At the RPBE level, fcc Cu Σ9 (221)[1-10] symmetrical tilt grain boundary with Mg impurity (solute coverage of one atom per 0.77 nm²) (remark: the same calculation in r2SCAN missed its lab check) shows a segregation energy at the most stable site, relative to a substitutional site in bulk Cu (negative = favorable segregation) of -0.27 eV.